| formula | system | functional | remark | La doping energy ΔE with uptake of La2O3 (hexagonal) and release of HfO2 (monoclinic) [eV per La] |
|---|---|---|---|---|
| isolated slab with 6 metal-atom layers built from bulk P42/nmc HfO2 in the (101) orientation | indexed on a 3.6 × 3.6 × 5.2 Å cell, 1×2 cell, bare, doped with 2 La for Hf and 1 O vacancy per 89 Å² cell, dopants in the outermost cation layer | one-shot HSE06 on r2SCAN+rVV10 orbitals and geometries | not checked against measurements; the doped film is only metastable | -1.806 |